Calculated properties

Crystal	Symmetry	System	Theory	Result
wurtzite GaN	-	Ga-site Ca paired with Ga-site Li, charge -2, spin 1/2, about Cs symmetry	HSE06	net spin on all the Ca atoms 0.04 electrons; net spin on all the Ga atoms -0.01 electrons; net spin on all the Li atoms 0.00 electrons; net spin on all the N atoms 0.96 electrons
m-HfO2	-	Hf-site Ca paired with O-site N, charge -2, spin 1/2, on the O site with 4 Hf at a mean 2.20 Å, about C1 symmetry	DD-PBE0 on HSE06 geometries	net spin on all the Ca atoms 0.03 electrons; net spin on all the Hf atoms -0.01 electrons; net spin on all the N atoms 0.83 electrons; net spin on all the O atoms 0.15 electrons
cubic Y2O3	Ia-3, No. 206	Y-site Ca paired with Y-site Hf, charge +1, spin 1/2, on the Y site with 6 O at a mean 2.28 Å and the Y site with 6 O at a mean 2.28 Å, about C1 symmetry	PBEsol on HSE06 geometries	net spin on all the Ca atoms 0.00 electrons; net spin on all the Hf atoms 0.00 electrons; net spin on all the O atoms 1.02 electrons; net spin on all the Y atoms -0.02 electrons